baddeleyite (ZrO2), hydrogen in an interstitial position next to fluorine in an interstitial position, charge -1, spin 1/2, about C1 symmetry, nucleus: Zr with 7 O at 2.08 to 2.27 Å, 3.24 Å from the atom with the most spin by HSE06 hybrid DFT (remark: hardly checked against measurements for such a metal; this charge is never the stable one; the orbital term is left out, and may be large; the isotropic part lacks core polarization) -> ⁹¹Zr dipolar hyperfine term T (A∥ = a_iso + 2T) -5.37 MHz
HfZrO4 (Pc), Ga on Hf's site, polar orthorhombic phase, Hf and Zr in alternate (001) planes, charge +1, spin 1, about C1 symmetry, nucleus: Zr with 7 O at 2.02 to 2.35 Å, 2.35 Å from the atom with the most spin by r2SCAN on HSE06 geometries (remark: a lower, rearranged state exists; the isotropic part lacks core polarization; in a test radical the isotropic part was over 25% off the all-electron value) -> ⁹¹Zr dipolar hyperfine term T (A∥ = a_iso + 2T) 0.25 MHz